At the r²SCAN+SOC level, RbFeSe2O8 (No. 150) shows a magnetic anisotropy constant K of -0.060 MJ/m³, an E_MCA of -0.072 meV per magnetic atom and a spin-only magnetisation of 0.30 T. According to r²SCAN, Ba2CuB2O6 (No. 12) has an elastic constant C46 of -5.7 GPa. According to r²SCAN, Pd7AsP2 (No. 139) has a volume-normalized absorption cross section of a small nanosphere in water (400–700 nm) of 19 μm²/μm³ and a volume-normalized absorption cross section of a small nanosphere in water (700–1350 nm) of 5.2 μm²/μm³. At the r²SCAN+U level, Mo2Ba3O8 (No. 5) shows a maximum spin moment within an atomic sphere of 0.42 Bohr magnetons and an altermagnetic stabilisation energy, min E_other − min EAM of -0.7 meV per magnetic atom. According to r²SCAN+rVV10, Bi3Mg2Sr2 (No. 12) has a bulk modulus B0 of 36 GPa. According to r²SCAN, SrPdPtIn (R3m) has a reflectivity at 450 nm of 44 %, a reflectivity at 550 nm of 55 %, a reflectivity at 633 nm of 55 % and a reflectivity at 650 nm of 55 %. At the r²SCAN+U level, Rb2KPuF6 (C2/m) shows an energy separation between the spin-up and spin-down valence band maxima of 4.41 eV and a CBM offset between the two spin channels of 0.14 eV. According to r²SCAN+rVV10, InCaSe2 (No. 123) has a zz component of the Ca electric-field-gradient tensor in its principal axis system of 0.74 ×10²¹ V/m², a Ca quadrupolar asymmetry parameter ηQ of 0.00, a size of the Ca NMR quadrupolar coupling CQ of 0.729 MHz, a highest pure quadrupole resonance frequency of calcium of 0.156 MHz, a zz component of the In electric-field-gradient tensor in its principal axis system of 1.15 ×10²¹ V/m² and an In quadrupolar asymmetry parameter ηQ of 0.00. According to r²SCAN, Ga4Rh2Sc3 (No. 12) has a width of the hyperbolic frequency range of 0.00 eV and a mean imaginary part of the interband dielectric function from 800 to 2500 nm of 27. According to r²SCAN+U, CoCu2O4 (No. 227) has an elastic constant C11 of 245 GPa, an elastic constant C12 of 155 GPa and an elastic constant C44 of 85.8 GPa. At the r²SCAN level, Sr2H3I (No. 164) shows an effective mass of electrons in the (001) plane of 0.85 m_0 and an effective mass of electrons along the crystallographic c axis of 0.43 m_0. At the HSE06 level, Ir3RhBa2O12 (No. 5) shows a theoretical bandgap of 0.59 eV. At the r²SCAN+rVV10 level, Ga2HgCsI8 (No. 147) shows a formation energy per atom of -0.70 eV/atom. At the r²SCAN level, RuK2F5 (No. 12) shows a me* (DOS) of 32 m_0, a conduction-band effective DOS at 300 K of 4.6e+21 per cm³, a spacing of the two lowest conduction bands in the spin channel of the CBM of 0.95 eV, a hole effective mass mp* of 28 m_0, a hole DOS effective mass of 17 m_0 and a valence-band effective DOS at 300 K of 1.7e+21 per cm³. At the r²SCAN level, HfZrMoPd (F-43m) shows a formation energy per atom of -0.38 eV/atom. According to HSE06, alpha-NaAlO2 (R-3m) has a theoretical direct band gap of 6.86 eV and a theoretical Eg^SOC of 6.86 eV. At the r²SCAN level, Al2ZnCo3 (No. 123) shows an interband imaginary permittivity ε″ at 0.5 eV of 38, an interband imaginary permittivity ε″ at 0.75 eV of 23, an interband imaginary permittivity ε″ at 1 eV of 25, an interband imaginary permittivity ε″ at 1.25 eV of 27, an interband imaginary permittivity ε″ at 1.5 eV of 20 and an interband imaginary permittivity ε″ at 2 eV of 17. At the HSE06 level, AuLi5O4 (No. 12) shows a theoretical bandgap of 3.78 eV. At the r²SCAN level, Ag2BO2F (No. 63) shows a zz component of the Ag electric-field-gradient tensor in its principal axis system of -17.8 ×10²¹ V/m², an Ag quadrupolar asymmetry parameter ηQ of 0.04, a zz component of the B electric-field-gradient tensor in its principal axis system of 2.28 ×10²¹ V/m², a B quadrupolar asymmetry parameter ηQ of 0.76, a size of the B NMR quadrupolar coupling CQ of 2.24 MHz and a highest pure quadrupole resonance frequency of boron of 1.22 MHz. According to r²SCAN+rVV10 shifted to the HSE06 gap, C34H26Co2N8O10 (No. 2) has a n (λ = 589 nm, E at 42° to c) of 1.59, a refractive index at 589 nm in a direction 52° from the b axis of 1.78 and a 589 nm refractive index along an indicatrix axis inclined at 53° to a of 1.89. According to r²SCAN, Sr2EuAs2O8 (No. 166) has a DOS at EF of 0.053 per eV per atom. According to r²SCAN+rVV10, BiPmRb2S4 (No. 10) has a sulfur 3p occupation number per atom of 4.9 and an occupied S 3p band center relative to the valence band maximum of -1.57 eV. At the r²SCAN+rVV10 level, MgHg2Te3 (Cc) shows an elastic constant C46 of -5.5 GPa. According to r²SCAN, RbCoUN3 (P21/m) has a Co–N nearest-neighbor distance of 1.89 angstrom, a U–N nearest-neighbor distance of 2.16 angstrom and a Rb–N nearest-neighbor distance of 3.07 angstrom.